Compound & System & Functional & Remark & Result \\
\hline
RP-structured Ba$_{3}$Ti$_{2}$O$_{7}$ & (001) film at +2% biaxial strain, space group Fmm2, the ideal Ruddlesden-Popper cell's axes a ≤ b & PBEsol & not checked against measurements & lattice parameter a 4.074 angstrom; unit-cell dimension b 4.074 angstrom; unit-cell edge length c 20.793 angstrom; cell volume per formula unit 172.60 Å³; mean interoctahedral B–X–B bond angle 172.8 deg \\
bare amorphous HfO2 & surface Hf atom (bonded to 5 O; 1.9 Å below the surface's top heavy atom; one of 3 alike) & r2SCAN ΔSCF on r2SCAN+rVV10 geometries & its lab check passed, but had no case like this; one small patch, and a learned potential made the glass; its calibration, in a metal, may not carry over; less sure for a transition metal in a compound & binding energy E$_{b}$ of the hafnium 4f7/2 level with respect to the vacuum level on a scale anchored to one measured peak 21.94 eV \\